First-principles data

1. aqueous [Sr(C2H6O7P2)(H2O)5] complex, square antiprismatic, singlet, ligand bound by 1 alcohol OH and 2 phosphoryl O, protonated at coordinated alcohol O and phosphoryl O ×2; ligand, in any protonation state: 1-hydroxyethane-1,1-diphosphonate: B3LYP-D4/C-PCM with 12 explicit outer waters average distance from strontium to the bound phosphoryl oxygen 2.602 Å, mean bond length from Sr to the ligand's alcohol OH 2.687 Å, mean Sr–O(H2O) bond length 2.668 Å, no. of H-bonds donated to outer H₂O 9, H-bond count with outer waters (solute as acceptor) 9